Calculated properties

compound, space group, system, functional, remark, surface energy [J/m2]
ScBiO3(001) surface, P21/c, 3.8 Å film, HSE, -, 0.38
UCoSn, P-62m, "(10-10) surface, 6.0 Å film", GGA-PBEsol, -, 1.64
half-Heusler ZrIrAs(110) surface, -, 17.2 Å film, GGA-PBEsol, -, 1.89
CrPd5Au6(001) surface, Immm, 6.0 Å film, r²SCAN, not the ground state, 1.39
ordered Mg1.5Zn0.5In(110) surface, P4/mmm, 8.9 Å film, r²SCAN, -, 0.69
TiSi3C4(010) surface, Cm, 4.7 Å film, HSE, -, 2.47
MgIn2As2(0001) surface, P63/mmc, 8.6 Å film, r²SCAN, -, 0.87
BaMg2Ag2Ga2(10-11) surface, R-3m, 11.6 Å film, r²SCAN, -, 0.97
Sc6Sn2N(111) surface, Fm-3m, 15.4 Å film, DFT-LDA, doubtful: it includes the strain energy of another functional's geometry, 1.35
Ir3Cu4Al3(100) surface, P2/m, 22.5 Å film, GGA-PBEsol, -, 2.05
Fe3Ni4Ga(100) surface, I4/mmm, 5.3 Å film, SevenNet-l3i5 (machine-learned potential), -, 2.07
NaCdSbS3(001) surface, C2/c, 16.5 Å film, SevenNet-l3i5 (machine-learned potential), -, 0.09
XA-type Fe2CoSi(110) surface, -, 3.9 Å film, BEEF-vdW, doubtful: it includes the strain energy of another functional's geometry, 2.29
NbPd2(100) surface, I4/mmm, 8.4 Å film, HSE, doubtful: it includes the strain energy of another functional's geometry, 2.46
Rb2CdFCl3, Immm, "(010) surface, 12.9 Å film", GGA-PBEsol, -, 0.21
Zr2TiN2(100) surface, C2/m, 9.2 Å film, DFT-LDA, doubtful: it includes the strain energy of another functional's geometry, 2.87
MgY4Zn2Al(10-10) surface, R-3m, 4.4 Å film, HSEsol, doubtful: it includes the strain energy of another functional's geometry, 1.26
InGa4Bi(11-20) surface, P6/mmm, 9.5 Å film, GGA-PBEsol, -, 0.45
RuNiCu2(11-20) surface, R3m, 3.9 Å film, GGA-PBEsol, -, 2.45
Sc2In3GaN6, C2/m, "(100) surface, 4.8 Å film", r²SCAN, -, 2.16
ThCuPO(100) surface, P4/nmm, 7.7 Å film, r2SCAN+D4, -, 1.69
Heusler YAu2In, Fm-3m, "(110) surface, 7.3 Å film", DFT-LDA, doubtful: it includes the strain energy of another functional's geometry, 1.20
TiTa(100) surface, Cmmm, 9.3 Å film, HSE12, doubtful: it includes the strain energy of another functional's geometry, 2.31
Cs2SeF4Cl2(101) surface, I4/m, 11.6 Å film, DFT-LDA, doubtful: it includes the strain energy of another functional's geometry, 0.12